cobalt aluminide (space group R$\bar{3}$m), (10$\bar{1}$1) facet, thickness t = 9.3 Å / PBE / nearest-neighbor distance averaged over all atoms: 2.429 angstrom / height difference between the highest and lowest nuclei in the film: 8.816 angstrom / shortest interatomic distance d$_{min}$: 2.402 angstrom